Simulation summary

monoclinic hafnium(IV) oxide in No. 14, S<sub>O</sub>-Ti<sub>Hf</sub> complex, charge +1, spin 1/2, on the O site with 3 Hf at a mean 2.08 Å, about C1 symmetry, nucleus: O with 2 Hf at 2.06 to 2.09 Å, 1 Ti at 2.19 Å and 1 S at 2.27 Å, 2.27 Å from the atom with the most spin / DFT-HSE06 (remark: this charge is never the stable one) / oxygen-17 hyperfine interaction tensor eigenvalue closest to zero -10.3 MHz / principal component of A(¹⁷O) with the second-largest magnitude -11.8 MHz / oxygen-17 hyperfine interaction tensor eigenvalue farthest from zero -167 MHz / core spin-polarisation contribution to A<sub>iso</sub>(¹⁷O) 44.9 MHz
m-zirconium(IV) oxide, C<sub>O</sub>-Ca<sub>Zr</sub> complex, charge -1, spin 1/2, on the O site with 3 Zr at a mean 2.09 Å, about C1 symmetry, nucleus: O with 4 Zr at 2.12 to 2.27 Å, 2.7 Å from the atom with the most spin / DFT-HSE06 / oxygen-17 hyperfine interaction tensor eigenvalue closest to zero -4.28 MHz / principal component of A(¹⁷O) with the second-largest magnitude -4.46 MHz / oxygen-17 hyperfine interaction tensor eigenvalue farthest from zero -10.4 MHz / core spin-polarisation contribution to A<sub>iso</sub>(¹⁷O) 1.35 MHz